DFT results

Q: What does r²SCAN+rVV10 give for RhPdAg2Cd4 [P4/mmm, No. 123]?
A: The modulus of rigidity is 35 GPa and the Young modulus is 95 GPa.

Task: estimate the r²SCAN+rVV10 result for Zr2RuI2 [R-3m, No. 166].
Answer: formation energy -0.70 eV atom⁻¹

Q: What does r²SCAN+U+rVV10 give for CoRuCl6 [R3, No. 146]?
A: The computed direct band gap is 0.25 eV.

Task: estimate the r²SCAN+rVV10 result for RbSrCl3 [I4mm, No. 107].
Answer: atomic volume 27.9 Å3/atom